First-principles data

Compound & Symmetry & Theory & Remark & Mixing energy relative to AgAlSnSe$_4$ and LiAlSnSe$_4$ in the Imma structure [meV atom⁻¹] \\
\hline
LiAgAl$_2$Sn$_2$Se$_8$ & Imm2, orthorhombic & SCAN & doubtful: it includes the strain energy of another functional's geometry & -0.159 \\